Simulation summary

WMoS₂Se₂ in P-6m2, #187 (-0.75% [1-100] uniaxial strain) was studied in PBE+D3(BJ) (remark: doubtful), where its ε_∞ (isotropic average) equals 13.04 and its mean long-wavelength refractive index equals 3.612.
Within DFT-PBEsol, InAl5As6 in P3m1 (remark: doubtful) is found to have an ε_∞ (isotropic average) of 10.21 and a mean long-wavelength refractive index of 3.195.
Within DFT-PBE, ZnSiN₂ in R3m, #160 (remark: doubtful) is found to have an ε_∞ (isotropic average) of 6.253.
Within DFT-PBEsol, rock-salt MgSe in Fm-3m, #225 ((111) plane strained biaxially by +1.2%) is found to have an ε_∞ (isotropic average) of 6.656, a mean long-wavelength refractive index of 2.580 and a refractive index difference n_e − n_o of -0.004. Measurements on unstrained MgSe (rock salt, Fm-3m) find a refractive index of 2.44 (at 589 nm). Measurements on unstrained MgSe (rock-salt, Fm-3m) find an electronic permittivity of 5.95.
InAlO3 in I4/mcm was studied in DFT-PBEsol (remark: doubtful), where its ε_∞ (isotropic average) equals 5.274.
CdSe in F-43m (on the lattice of CdS) was studied in DFT-PBEsol (remark: doubtful), where its ε_∞ (isotropic average) equals 8.102 and its mean long-wavelength refractive index equals 2.846. Experiment gives unstrained CdSe (P63mc) an electronic permittivity of 6. Experiment gives unstrained CdSe (wurtzite, P63mc) a refractive index of 2.57 (single crystal).
Na3ScCl6 in P21/c (-2.4% biaxial strain in the (001) plane) was studied in r2SCAN+D3(BJ), where its ε_∞ (isotropic average) equals 2.757.
Within PBE+D3(BJ), CaBiS₂F in P4/nmm, #129 (remark: doubtful) is found to have an ε_∞ (isotropic average) of 12.58 and a mean long-wavelength refractive index of 3.547.